DFT results

AlIn7P2As6 in Pm, at 6 GPa by PBE -> mean electron mass 0.03 m_e
GaB3As3Sb in Pmm2 by PBEsol (remark: doubtful: the gap is so narrow that the bands may be inverted) -> mean electron mass 0.28 m_e